Calculated properties

| compound | symmetry | case | expt. | functional | calculated E_g [eV] |
|---|---|---|---|---|---|
| K2HfClBr5 | #107 | - | - | DFT-HSE06 | 4.4 |
| Bi3Se4 | #166 | [0001] axis strained uniaxially by +1% | - | DFT (LDA) | 0.0 |
| CaSn2O5 | #15 | - | - | PBEsol+D3 | 1.6 |
| Cs2KHS2O8 | C2/m | - | - | GW (G0W0 from HSE06) | 8.8 |
| Ta5WMn4 | #123 | pressure: 3 GPa | - | optB88-vdW | 0.0 |
| low cristobalite (SiO2) | - | - | SiO2 (phase not stated): band gap 9.0 eV (indirect) | DFT-HSE06 | 7.4 |
| C11H8BrN3O | P-1 | - | - | RS-DDH | 4.5 |
| wurtzite MgTe | - | +3.6% [1-100]/[11-20] shear strain | unstrained MgTe (β, wurtzite, P63mc): band gap 3.49 eV (direct) | HSE03 | 3.0 |
| Sc2HfIn | P4/mmm | - | - | DFT-HSE06 | 0.0 |
| Cu2Al3 | #164 | [1-100] axis strained uniaxially by +2.4% | - | DFT-HSE06 | 0.0 |
| Bi2Si2O7 | #12 | (001) biaxial strain, ε = +1% | - | mBJ | 3.4 |
| ScGaNb2O8 | #2 | - | - | DFT-r2SCAN | 3.8 |
| Ni5GaSe2 | I4/mmm | - | - | DFT-HSE06 | 0.0 |
| KScS2 | P63/mmc | - | - | DFT-r2SCAN | 2.2 |
| Cs4Li3AgTi2Te8 | #5 | (001) biaxial strain, ε = -2% | - | DFT-PBEsol | 1.2 |
| Sn2SiSe3S | Cm | Cm order with 39% unlike pairs | - | TASK | 1.5 |